Simulation summary

[r2SCAN molecular dynamics] p(2×2)-reconstructed Si(100) slab (initially adsorbate-free, tilted dimers) with HBr added at an areal density of 0.8 nm⁻², recoil ejection of Br from the surface, outermost Br atom with 1 Br-Si bond to the surface, recoil along the outward surface normal, 1.18 nm² cell, 0 K (remark: this method missed its lab check on differences between elements' cohesive energies; from the kinematics of one elastic head-on hit from behind, so not a sputtering threshold): incident He ion energy Ei at which T_max reaches the recoil threshold = 26.3 eV, incident Ne ion energy Ei at which T_max reaches the recoil threshold = 7.41 eV, incident Ar ion energy Ei at which T_max reaches the recoil threshold = 5.37 eV, incident Kr ion energy Ei at which T_max reaches the recoil threshold = 4.77 eV, incident Xe ion energy Ei at which T_max reaches the recoil threshold = 5.07 eV, threshold incident electron energy Eth for knock-on ejection = 151 keV